Calculated properties

DFT (PBEsol) gives Cu2NiIn in P4/mmm a calculated band gap of 0.0 eV.
DFT (PBEsol) predicts that TaPt in Pmma has a volume of 16 Å³ per atom.
AM05+U predicts that GdCuOSe in P4/nmm (+1.5% uniaxial strain along [100]) has a largest spin moment on one atom of 6.865 μB.
EAM (force field) gives Mo2Ag2Cu in I4mm (under 12 GPa) (remark: doubtful: it relaxed to a cell whose proportions differ from the given one's by over 8%) a volume of 15 Å³ per atom.